| compound | space group | functional | result |
|---|---|---|---|
| Al8Rh4Y | I4/mmm | r2SCAN meta-GGA | distance between the nearest rhodium and aluminum atoms 2.56 Å; distance between the nearest yttrium and aluminum atoms 2.96 Å |
| NaCuF4 | P21/c | r2SCAN meta-GGA | average Na Bader charge 0.92 e; average Cu Bader charge 1.61 e; average F Bader charge -0.63 e |